First-principles data

## ferroelectric orthorhombic HfO$_2$, Ti substitutional on Hf adjacent to the O self-interstitial (Ti$_{Hf}$–O$_{i}$)
PBE0 results
remark: the host may rearrange around O_i(+2)
E$_{bind}$ (Ti$_{Hf}^{0}$ + O$_{i}^{2+}$ ⇌ (Ti$_{Hf}$–O$_{i}$)$^{2+}$, isolated defects minus complex): 0.58 eV